When Mg at the Sn position in rock-salt tin monotelluride (space group Fm-3m) (1-in-16 replacement) is calculated with r2SCAN0, the computed widest gap near the Fermi level is 0.869 eV and the computed gap between filled and empty levels is 0.869 eV. As measured, undoped SnTe (rock-salt, Fm-3m) has a band gap of 0.3 eV (0 K, direct).
We ran HSE on a two-dimensional structure of Mo2VSe5Te and found that its computed widest gap near the Fermi level is 0.678 eV, its computed gap between filled and empty levels is 0.678 eV and its largest spin moment on one atom is 1.286 μB.
We ran HSE on Zr at the In position in chalcopyrite copper indium sulfide (1-in-8 replacement) (remark: doubtful: the moment doesn't fit the electron count, so bands are partly filled on this k-mesh) and found that its computed widest gap near the Fermi level is 1.346 eV, its computed gap between filled and empty levels is 0.000 eV, its net spin moment of the cell is 0.751 μB and its largest spin moment on one atom is 0.405 μB. In the lab, undoped CuInS2 (chalcopyrite, I-42d) shows a band gap of 1.53 eV (300 K).
We ran PBEsol0 on Cu2ZrSTe2 (space group P-1) and found that its computed widest gap near the Fermi level is 1.379 eV and its computed gap between filled and empty levels is 1.379 eV.
We ran HSE on Fe at the W position in scheelite-type barium tungstate (1-in-4 replacement) and found that its computed widest gap near the Fermi level is 3.664 eV, its computed gap between filled and empty levels is 3.664 eV, its net spin moment of the cell is 2 μB and its largest spin moment on one atom is 1.500 μB.
We ran r²SCAN on La at the Sr position in strontium thiogallate (SrGa2S4) (space group Cccm) (1-in-4 replacement) and found that its computed widest gap near the Fermi level is 2.858 eV and its computed gap between filled and empty levels is 0.000 eV. In the lab, undoped SrGa2S4 (orthorhombic, Fddd) shows a band gap of 4.4 eV.
When a neutral Ga-on-As antisite in Ga4N3As (space group Pm) (32-atom cell) is calculated with SOGGA11-X, the computed widest gap near the Fermi level is 2.689 eV and the computed gap between filled and empty levels is 2.689 eV.
We ran MVS on Ge at the Al position in SrBi2Al2O7 (space group R32) (1-in-8 replacement) and found that its computed widest gap near the Fermi level is 3.675 eV and its computed gap between filled and empty levels is 0.000 eV.
We ran DD-r2SCANH on Co at the W position in wolframite-type magnesium tungsten oxide (25% Co-doped) and found that its computed widest gap near the Fermi level is 3.815 eV, its computed gap between filled and empty levels is 3.815 eV, its net spin moment of the cell is 3 μB and its largest spin moment on one atom is 1.091 μB. As measured, undoped MgWO4 (wolframite, P2/c) has a band gap of 4.06 eV (direct, optical absorption).
When SiN2 (space group Pa-3) is calculated with TASK, the computed widest gap near the Fermi level is 6.390 eV and the computed gap between filled and empty levels is 6.390 eV.
We ran GGA-PBEsol on Ge7Si5 (space group Pm) and found that its computed widest gap near the Fermi level is 0.326 eV and its computed gap between filled and empty levels is 0.326 eV.
We ran DD-RSH-CAM on a neutral Ag-on-La antisite in CaLaAgSe3 (space group Cmcm) (36 atoms per supercell) (remark: doubtful: the cell's symmetry or starting geometry may have kept it from a lower structure) and found that its computed widest gap near the Fermi level is 1.270 eV and its computed gap between filled and empty levels is 1.008 eV.
When I at the Te position (next to 4 Ge and 2 Sn) in Sn3Ge3Se4Te2 (space group Cm) (1-in-6 replacement) is calculated with r2SCAN-L, the computed widest gap near the Fermi level is 0.349 eV and the computed gap between filled and empty levels is 0.000 eV.
When Al at the In position (site 3 of 4) in In4Ga3As7 (space group Cm) (1-in-12 replacement) is calculated with r2SCANh, the computed widest gap near the Fermi level is 0.887 eV and the computed gap between filled and empty levels is 0.887 eV.
We ran r²SCAN on Zr2Sn2PtS10 (space group P-3m1) and found that its computed widest gap near the Fermi level is 0.908 eV and its computed gap between filled and empty levels is 0.908 eV.
When In3Ga3Al2P8 (space group P222) is calculated with rev-vdW-DF2, the computed widest gap near the Fermi level is 1.272 eV and the computed gap between filled and empty levels is 1.272 eV.
When a neutral P vacancy (site 3 of 4) in In4Ga3BP8 (space group P2) (32 atoms per supercell) is calculated with HSE, the computed widest gap near the Fermi level is 0.648 eV and the computed gap between filled and empty levels is 0.000 eV.
We ran r2SCANh on a neutral Ba vacancy in BaZnCr2O8 (space group R-3) (48 atoms per supercell) and found that its computed widest gap near the Fermi level is 3.031 eV, its computed gap between filled and empty levels is 0.036 eV, its net spin moment of the cell is 2 μB and its largest spin moment on one atom is 0.160 μB.
When B2NP (space group P-4m2) is calculated with r2SCAN+D4, the computed widest gap near the Fermi level is 1.462 eV and the computed gap between filled and empty levels is 1.462 eV.
When Au at the Ga position in spinel zinc gallate (25% Au-doped) is calculated with HSE, the computed widest gap near the Fermi level is 1.137 eV and the computed gap between filled and empty levels is 0.000 eV.
When a neutral Ge vacancy (site 1 of 2) in ScGe2TaO8 (space group I-4m2) (24 atoms per supercell) is calculated with HSE, the computed widest gap near the Fermi level is 2.428 eV, the computed gap between filled and empty levels is 2.022 eV and the net spin moment of the cell is 4 μB.
We ran HSE on a neutral O vacancy in RaCoO6At (space group P312) (27 atoms per supercell) (remark: doubtful) and found that its computed widest gap near the Fermi level is 1.516 eV.
When Ca3N2 (space group C2/m) is calculated with r2SCAN+D3(BJ)-ATM, the computed widest gap near the Fermi level is 1.883 eV and the computed gap between filled and empty levels is 1.883 eV. In experiments on Ca3N2 (α, anti-bixbyite, Ia-3), the band gap is 1.55 eV.
When a neutral vanadium-on-Cr antisite in V2CrGaO6 (space group R3) (40 atoms per supercell) is calculated with HISS, the computed widest gap near the Fermi level is 3.944 eV, the computed gap between filled and empty levels is 3.944 eV, the net spin moment of the cell is 5 μB and the largest spin moment on one atom is 2.573 μB.